DFT results

PBE predicts that GeO7SiY2 (Pm) ((001)-plane biaxial strain: +2%, cell clamped out of plane) has an elastic strain energy of 7.593 meV per atom and a mean in-plane stress σ_∥ (positive = tensile) of 4.368 GPa.

SevenNet-0 (machine-learned potential) gives BrCl2Na3 (P-6m2) (biaxial ε_∥ = +3%, (0001) plane) an elastic strain energy of 6.244 meV per atom and a mean in-plane stress σ_∥ (positive = tensile) of 1.293 GPa.

MACE-MPA-0 (machine-learned potential) predicts that HfS4Sn (Cmmm) (biaxial ε_∥ = +0.75%, (001) plane) has an elastic strain energy of 0.791 meV per atom and a mean in-plane stress σ_∥ (positive = tensile) of 0.721 GPa.

PBEsol gives Mg3S7SeZn5 (P3m1) (biaxial ε_∥ = +1%, (11-20) plane) an elastic strain energy of 1.332 meV per atom and a mean in-plane stress σ_∥ (positive = tensile) of 1.134 GPa.

PBE gives La4O4S3Te (Cm) (biaxial ε_∥ = +1%, (100) plane) an elastic strain energy of 1.511 meV per atom and a mean in-plane stress σ_∥ (positive = tensile) of 1.271 GPa.

PET-MAD-S 1.6+D3(BJ) (machine-learned potential) gives AgF5Li4 (C2/m) (biaxial ε_∥ = -1.5%, (001) plane) an elastic strain energy of 1.438 meV per atom and a mean in-plane stress σ_∥ (positive = tensile) of -1.635 GPa.

PBE gives AlAs4In3 (P-43m) (strained +3% in shear between [110] and [001]) an elastic strain energy of 2.676 meV per atom and a τ of 1.051 GPa.

PBE+D3 predicts that As3BGa2 (P3m1) (biaxial ε_∥ = +3.6%, (10-10) plane) has an elastic strain energy of 26.76 meV per atom and a mean in-plane stress σ_∥ (positive = tensile) of 5.501 GPa.